{"formula": "pyrochlore Y2V2O7", "case": "Ta on the vanadium site, substituted fraction x = 1/8", "xc": "PBEsol", "substitution energy [eV]": -1.99}
{"formula": "Sc6ZnTe2", "sg": "No. 189", "case": "Hf on the Sc site (12-fold site), substituted fraction x = 1/18", "xc": "HSE06", "substitution energy [eV]": 0.29}
{"formula": "MgWRh2", "sg": "P4/mmm", "case": "Ta substituting for W, 1 in 8", "xc": "HSE06", "substitution energy [eV]": -1.39}
{"formula": "MgSn5Te6", "sg": "C2/m", "case": "Ga substituting for Sn (site 2 of 3), 1 in 15", "xc": "r2SCAN", "remark": "doubtful", "substitution energy [eV]": 0.34}
{"formula": "Mg3Au", "sg": "No. 185", "case": "Cu on the Au site, substituted fraction x = 1/6", "xc": "BLYP", "remark": "doubtful: it includes the strain energy of another functional's geometry", "substitution energy [eV]": 1.51}
{"formula": "chalcopyrite zinc silicon nitride", "case": "In on the Zn site, substituted fraction x = 1/8", "xc": "MACE-MPA-0 (machine-learned potential)", "substitution energy [eV]": 1.22}
{"formula": "Pt4SSe5Te2", "sg": "P3m1", "case": "Cl substituting for Se (site 1 of 5), 1 in 15", "xc": "r²SCAN+SOC", "remark": "doubtful: it includes the strain energy of another functional's geometry", "substitution energy [eV]": 0.38}
{"formula": "Mg2B", "sg": "No. 12", "case": "S on the B site, substituted fraction x = 1/18", "xc": "HSE06", "substitution energy [eV]": 0.86}